Calculated properties

- NiCu2 [Immm, #71]: PBE lattice constant a 2.532 Å, lattice constant b 3.593 Å, lattice constant c 7.611 Å, density 8.911 g/cm³, mean distance to the nearest neighbour 2.522 Å, shortest distance between two atoms 2.517 Å
- TaNbC2 [R-3m]: LDA calculated band gap 0.00 eV